First-principles data

[optPBE-vdW] KIrS2, (11-20) film, about 11 Å thick (on the ordered crystal's own axes), with Cs for the outermost K: calculated Eg = 0.44 eV
[HSE06] SnCd2SiP4(100) surface (I-4, no. 82), 14.4 Å thick layer: calculated Eg = 1.56 eV
[HSE06] TiO2, (001) film, about 7 Å thick: calculated Eg = 3.09 eV
[HSE12s+SOC] ZnPtSr(11-20) surface (P-6m2, no. 187), 6.5 Å thick layer: calculated Eg = 0.00 eV